DFT results

[HSE06] ordered Hf0.5Zr0.5O2 [#7], complex formed by a Mg atom occupying a Hf lattice site and a Si atom occupying a Hf lattice site, polar orthorhombic phase, Hf and Zr in alternate (001) planes, charge -1, spin 1/2, about C1 symmetry, nucleus: Si with 4 O at 1.60 to 1.69 Å and 1 Zr at 2.94 Å, part of the defect, 3.24 Å from the atom with the most spin (remark: this charge is never the stable one; the isotropic part lacks core polarization): eigenvalue of A(²⁹Si) closest to zero = 1.15 MHz, ²⁹Si hyperfine parameter A2 (principal values ordered by magnitude) = 2.17 MHz, largest-magnitude principal value of the ²⁹Si hyperfine tensor = 2.47 MHz
[HSE06] alpha-quartz silicon dioxide [#154], Be atom occupying a Si lattice site, charge -1, spin 1/2, about C1 symmetry, nucleus: Si with 4 O at 1.61 Å, 4.25 Å from the atom with the most spin (remark: the isotropic part lacks core polarization): eigenvalue of A(²⁹Si) closest to zero = -1.60 MHz, ²⁹Si hyperfine parameter A2 (principal values ordered by magnitude) = -1.62 MHz, largest-magnitude principal value of the ²⁹Si hyperfine tensor = -2.71 MHz